Formula, Space group, Functional, Result
Sr3Cu3(PO4)4, C2/c, DFT-r2SCAN, electron effective mass along [010] 9.5 mₑ
La2MnPt9, P4/mmm, DFT-r2SCAN, enthalpy of formation -0.72 eV per atom